DFT results

1. ZnGaInO₄ (P2/m), pair made of a F interstitial and a H interstitial, compositionally ordered alloy: DFT-r2SCAN (+1/0) defect level above the top of the valence band -0.17 eV